Al4CoLaSi2 (space group No. 123) was studied in r²SCAN, where its average La Bader charge equals 1.42 e, its average Co Bader charge equals -4.10 e, its average Al Bader charge equals 1.64 e and its average Si Bader charge equals -1.94 e. La15Mg4Al (space group P4/mmm) was studied in r²SCAN, where its average La Bader charge equals 0.24 e, its average Mg Bader charge equals -0.50 e and its average Al Bader charge equals -1.53 e. Within r²SCAN, Ta2BP (space group No. 194) is found to have an average Ta Bader charge of 1.54 e, an average B Bader charge of -1.74 e and an average P Bader charge of -1.33 e. CdCe2Cs2S6 (space group No. 12) was studied in r²SCAN+rVV10, where its average Cs Bader charge equals 0.82 e, its average Ce Bader charge equals 1.98 e, its average Cd Bader charge equals 1.02 e and its average S Bader charge equals -1.10 e.